| Formula | Space group | Functional | Remark | Volume [Å³ per atom] |
|---|---|---|---|---|
| AsCl₂Br | P1, No. 1 | rVV10 | doubtful: it relaxed to a cell whose proportions differ from the given one's by over 8% | 30.4 |
| LaScGa2 | P4/mmm | r2SCAN+SOC | - | 22.5 |